With DD-PBE0 on HSE06 geometries, we obtain for Sc_Ga–Mn_Ga in wurtzite GaN (space group P63mc) (charge 0, spin 2, about Cs symmetry, nucleus: Ga with 4 N at 1.92 to 1.95 Å, 3.22 Å from the atom with the most spin, mean of 2 alike) (remark: the isotropic part lacks core polarization) an isotropic ⁶⁹Ga hyperfine coupling a of 16.2 MHz and an axial ⁶⁹Ga hyperfine coupling b (A∥ = a + 2b) of 1.05 MHz.